DFT results

| Crystal | Space group | System | Theory | Remark | Result |
|---|---|---|---|---|---|
| H2O coadsorbed with EtCp on Ir(211) (EtCp preadsorbed at 1.6 nm⁻²) | - | periodic surface cell of 1.82 square nanometres | rev-vdW-DF2 | this method missed its lab check on clean surfaces; the clean surface's cell may differ in width | ΔΔE_ads vs. clean surface (positive = weaker binding) 0.09 eV |
| *SiI3CH3 → *CH3 + *SiI3 on the Si-terminated (110) facet of Mo5Si3 | - | - | RPBE//rev-vdW-DF2 | not checked against measurements | reaction energy E_rxn, non-interacting separate adsorbates -0.13 eV |
| O_i defect in amorphous In-Ga oxide, cation ratio In:Ga = 1:5 | - | site where it relaxes to a peroxide ion at charge 0, O bonded to Ga (1.97, 2.01 Å) and its partner O to Ga (1.95 Å), In (2.23 Å), EF at the conduction band bottom, against ½O2 | HISS | a learned potential made the glass; not checked against measurements, and a related check on crystals missed; a single hole may be bound too weakly; one site in one model | E^f (q = -1) -0.18 eV |
| AlN:Se (P6₃mc) with [Se] = 6.7×10²⁰ cm⁻³ (1.39% of N sites) | - | neutral dopant array, unrelaxed cell (undoped r2SCAN lattice), site symmetry m, SOC off | LAK on r²SCAN geometries | not checked against measurements | ΔE on doping, lowest split VBM level (majority spin) -0.331 eV; spectral weight of the lowest level of the split valence band edge (majority spin) 8 %; shift of the second-lowest majority-spin VBM-derived level upon doping 0.019 eV; spectral weight of the second-lowest VBM-derived level (majority spin) 79 %; doping shift of level 3 (counted upward in energy) of the split VBM, majority spin 0.065 eV; majority-spin spectral weight of the third-lowest split valence-band-edge level 10 % |
| polar Pca2₁ phase of ZrO2 with 6.25 cat.% Ba and compensating vacancies on 3.12% of O sites | - | (111) thin film, +2% epitaxial strain, one Zr30Ba2O62 SQS supercell, lowest unconstrained path found for ferroelectric switching of 32 f.u. | HSE06 on r²SCAN+rVV10 geometries | the polar phase is strongly distorted | calculated energy band gap (at the transition state) 5.02 eV |
| amorphous InGaZnO_x (In/Ga/Zn molar ratio 1/1/2) | - | O atom (bonded to 1 In, 1 Ga and 2 Zn; 3.06 Å from the defect) at interstitial H (charge -1; as a hydroxyl; nearest metals Ga at 2.3 Å, Zn at 2.4 Å, In at 3.0 Å, Ga at 3.1 Å and In at 3.1 Å) | r2SCAN | such values missed their lab check; a learned potential made the glass; it may ionize in a larger cell; metals trap two of the electrons, and in HSE06 such forms are almost never as stable as charge +1 | ¹⁷O quadrupole coupling constant (C_Q) -3.06 MHz; EFG tensor asymmetry 0.63 |
| amorphous InGaZnO_x (In/Ga/Zn molar ratio 10/1/1) | - | Zn atom (neighbours O at 1.93, 1.97, 2.01 and 2.02 Å; nearest metal In at 3.07 Å; 2.23 Å from the defect) at an O vacancy (charge +2; the missing O was bonded to 2 In and 1 Zn; nearest metals Zn at 2.2 Å, In at 2.3 Å, In at 2.9 Å, Ga at 3.0 Å and In at 3.6 Å) | r²SCAN ΔSCF | not checked against measurements; a learned potential made the glass; without the cell's charged background, about 0.2 eV higher per unit of positive charge | Zn 2p chemical shift in binding energy, referenced to the average of all Zn sites in the defect-free film 0.04 eV |
| α-cristobalite SiO2(101) with 4.9 single silanols per nm² | - | Cl atom (in C3H9ClSbSeSi; bonded to Sb) of the adsorbed product of the step O-SbCl2* + Se(SiMe3)2 → O-SbCl(Se(SiMe3))* + SiMe3Cl (earlier: SbCl3 binds at O-H and loses Cl as HCl), coverage 0.61 per nm² | HSE06 ΔSCF on r²SCAN+rVV10 geometries | its lab check passed, but had no case like this; the product may have lower forms; less sure, as electrons probably drifted into a level that the hole pulls down | Cl 2p3/2 binding energy (referenced to the vacuum level of the adsorbate-free surface, calibrated to one measured line) 204.43 eV |
| reaction tmeda* → CH3N(CH3)CH2CHN(CH3)CH3* + H* on Al-terminated NiAl(100) | - | tmeda: tetramethylethylenediamine | r²SCAN+rVV10//rev-vdW-DF2 | not checked against measurements | reaction energy E_rxn, non-interacting separate adsorbates -0.77 eV |
| zinc-blende GaSb | F-43m | Si on Sb's site next to a vacancy of Sb, in its lowest form at each charge | r2SCAN | not checked against measurements | relaxation volume in charge state 0 -29.3 Å3; minimum dE_f/dε over defect orientations for biaxial tensile strain in the (001) plane, charge state 0 80 meV/%; maximum dE_f/dε over defect orientations for biaxial tensile strain in the (001) plane, charge state 0 171 meV/%; strain derivative of the defect formation energy for uniaxial stress along [110] (tensile strain positive), charge state 0, minimum over defect orientations 24 meV/%; strain derivative of the defect formation energy for uniaxial stress along [110] (tensile strain positive), charge state 0, maximum over defect orientations 142 meV/% |
| clean Ge(100)-p(2×2) with buckled dimers | - | C atom (bonded to H, 2 C and Ru; C-C 1.42 to 1.44 Å, C-Ru 2.20 Å; one of 4 alike) of intact adsorbed Ru(EtCp)2, adsorbed at an areal density of 0.78/nm² | PBEsol ΔSCF on r²SCAN+rVV10 geometries | not checked against measurements; partly dissociated, with a bond stretched by over 18% | core-level C 1s binding-energy shift (relative to C bonded to H, 2 C and Ru in gaseous Ru(EtCp)2, a mean over 4 such atoms) -0.06 eV |
| InGaZnO4 (indium gallium zinc oxide) | P2/m | O interstitial next to Al incorporated on the Ga sublattice, cation-ordered structure, total magnetic moment 1 μB for q = -1 and 0 μB for q = -2, metastable configuration at q = -2 | HSE06 | one charge is never the lowest (negative U); the pair isn't bound at some charges | charge-state transition level (-/2-) referenced to the VBM 2.38 eV; charge-state transition level (-/2-) under the CBM 0.64 eV |
| gaseous MoO(SiClF2)Cl2 | - | - | ωB97M-V//ωB97X-D3(BJ) | - | spin multiplicity M of the ground electronic state 2 |
| zinc-blende gallium monophosphide | - | Sn incorporated on the P sublattice, most stable geometry for each charge state | DD-r²SCAN | the spin is unsure; not checked against measurements | lowest principal value of the defect elastic dipole, q = +1, Fermi energy at the valence-band maximum (expansion positive) 7.0 eV; middle principal elastic dipole moment at charge +1, Fermi level at VBM (sign convention: positive expands the crystal) 7.0 eV; highest elastic dipole principal value for the defect with charge +1, Fermi level at the top of the valence band (expansion positive) 13.9 eV |
| cubic scandium(III) oxide | Ia-3 | interstitial K | DD-RSH-CAM | the carriers may be the host's own; a lower state may be missing; this method missed its lab check on levels | PL FWHM (300 K, hole capture, initial charge 0) 0.73 eV |
| monoclinic ZrO2(010) between TiN(001) electrodes with 5.5 more O per nm² | - | N atom (bonded to 1 C at 1.32 Å and 5 Ti at 2.26 to 2.46 Å; bonded to the added C; in the electrode's outer plane) at interstitial C (1.3 Å outside the electrode's outer plane) in a stack | LAK ΔSCF on r²SCAN geometries | atoms' shifts narrowly missed their lab check; one small model of the interface | N 1s core-electron binding energy (CEBE) from the Fermi level, with one-line calibration to experiment 398.00 eV; N 1s core-level shift relative to the mean binding energy inside the defect-free electrode 0.88 eV |
| gallium zinc oxide (amorphous, 1 Ga per 5 Zn) | - | O atom (bonded to 4 Zn at 1.92 to 2.01 Å), quenched structure 3, no defects | r²SCAN with semicore states | such values missed their lab check; a learned potential made the glass | ¹⁷O quadrupole coupling constant (C_Q) 2.36 MHz |
| amorphous InGaZnO_x (In/Ga/Zn molar ratio 2/3/1) | - | O atom (bonded to 1 In and 2 Ga; 3.26 Å from the defect) at an O vacancy (charge 0; the missing O was bonded to 2 Ga and 1 Zn; nearest metals Ga at 1.5 Å, Zn at 1.8 Å, In at 2.5 Å, Ga at 3.0 Å and Zn at 3.2 Å) | r2SCAN | not checked against measurements; a learned potential made the glass; with the core hole its sign may differ | O 1s BE shift (initial state only) vs. mean O BE of the defect-free film 0.10 eV; defect-induced initial-state shift in the O 1s binding energy of the same atom 0.32 eV |
| (2×1)-reconstructed Si0.5Ge0.5(100) surface with each dimer atom terminated by one hydrogen atom | - | etch step H(g) → H (on the site's neighbour Si), with none of the surface's bonds parted (the first reaction of H• near the Si-Si back bond of (*Si)2SiH2; once the site has reacted with 1 H2), near the site: one Si that starts bonded to Si at 2.35, Si at 2.36, Si at 2.39 and Ge at 2.41 Å, 1.22 nm² cell | HSE06-D3(BJ)//r²SCAN+rVV10 | not checked against measurements; one random arrangement of the alloy | ΔE_rxn from isolated reactants to product -0.66 eV |
| monoclinic HfO2 | P21/c | Sr on Hf's site next to a vacancy of O, charge -1, spin 1/2, on the O site with 3 Hf at a mean 2.08 Å, about C1 symmetry, nucleus: Hf with 7 O at 2.03 to 2.25 Å, 3.52 Å from the atom with the most spin | r²SCAN on HSE06 geometries | - | integrated spin magnetization in the atom's Voronoi volume 0.006 electrons |
| B4 ZnO with 8.33% S occupancy of the anion site | - | σ = 0, Zn48O44S4 supercell | r²SCAN+rVV10 | - | volume/cation 24.41 Å3; c/a ratio 1.615; mean wurtzite internal parameter u 0.3787 |
| amorphous Ga-Zn oxide (Ga:Zn = 1:1) | - | O atom (bonded to 1 Ga and 3 Zn; 3.84 Å from the defect) at interstitial H (charge -1; as a hydroxyl; nearest metals Ga at 2.3 Å, Zn at 2.4 Å, Zn at 2.6 Å, Zn at 2.7 Å and Zn at 2.9 Å) | LAK on r²SCAN geometries | such values missed their lab check; a learned potential made the glass; metals trap two of the electrons | ¹⁷O quadrupole coupling constant (C_Q) -3.14 MHz |
| cubic (zinc-blende) ZnS(110) with H2S adsorbed two-thirds molecularly and one-third dissociatively as SH and H, at one molecule per surface Zn site | - | band of the antisymmetric S-H stretch of hydrogen-bonded SH2 bonded to Zn (one mode per cell) at the reacting site after the step S-H* + MoO2Cl2 → S-MoO2Cl* + HCl, slab model with a cell area of 1.2 nm² | rev-vdW-DF2 | not checked against measurements; the product may have lower forms | infrared intensity per cell for polarization perpendicular to the surface 13 km/mol |
| AlN(0001) with 3/4 ML of F (1 ML = one per top-layer Al atom) | - | surface Al atom (bonded to 3 N and F; 1.8 Å below the adsorbate-free surface's top heavy atom; one of 2 alike) beside intact adsorbed SiH4, adsorbed at an areal density of 1.00/nm² | HSE06 ΔSCF on r²SCAN+rVV10 geometries | its lab check passed, but had no case like this; the slab has an unscreened polarization field; the slab's own field lowers the top's lines by roughly 0.55 eV against the substrate's; its calibration, in a metal, may not carry over; a bond of the surface opens | Al 2p3/2 binding energy (referenced to the vacuum level of the adsorbate-free surface, calibrated to one measured line) 80.94 eV |